Computed values

Q: What does r2SCAN+rVV10 give for a film of CsCl-type PrHg (110) on cubic Dy₂O₃ (110)?
A: The shortest nearest-neighbour distance across the interface is 2.37 Å and the interface dipole is 1.84 eV.

Task: estimate the r2SCAN+rVV10 result for a film of rock-salt InTe (100) on Mn5Si3-type Y₅Si₃ (101̄0), lattice match 2.
Answer: work per unit area to separate the interface into two free surfaces 1.73 J/m^2, shortest nearest-neighbour distance across the interface 2.89 Å and contact potential difference (CPD) 1.24 eV

Task: estimate the r2SCAN+rVV10 result for a film of fcc Ag (111) on γ-Sr₂GeSe₄ (010) (remark: this method failed a lab check: work of separation).
Answer: work per unit area to separate the interface into two free surfaces 0.633 J/m^2

Q: What does r2SCAN+rVV10 give for a film of orthorhombic TiGe₂ (111) on hexagonal Mo₂GaC (0001)?
A: The work per unit area to separate the interface into two free surfaces is 3.69 J/m^2, the shortest nearest-neighbour distance across the interface is 2.48 Å and the contact potential difference (CPD) is -0.303 eV.